Calculated properties

* α-cristobalite SiO2(101) with 4.9 single silanols per nm², etch step (*O)ZrF3 + H2O(g) → *OH + ZrF3(OH)(g) (H2O breaking the last Zr-O back bond; once the site has reacted with 2 HF; Zr in place of the reacting Si atom; the site also has a dative bond to *OH), 1.63 nm² cell: r2SCAN+rVV10 newly formed O–H bond distance in the product state 0.96 Å